Computed values

* anatase-type ZrO₂: r²SCAN ε_∞ 4.12, min. optical phonon freq. 134 cm^-1, max. Gamma-point phonon frequency (incl. LO/TO splitting) 791 cm^-1, refractive index for light polarised along the slowest principal axis 2.04, largest principal Born effective charge of Zr 5.44 e; vs measured: ZrO2 (phase not stated): electronic permittivity = 4.8 (refractive index squared)
* KVBr6 in Pa-3: r²SCAN ε_∞ 9.71